Computed values

formula; symmetry; case; theory; atomic volume [Å³ per atom]
NaAgGa2S4; I-4; -; PBEsol+D3; 21.4
V5Cr; Cmmm; -; HSE06; 12.7
SiSbH; P3m1; -; r2SCAN+rVV10; 23.3
In3AlAs3Sb; Pmm2; at 0.5 GPa; PBEsol; 27.9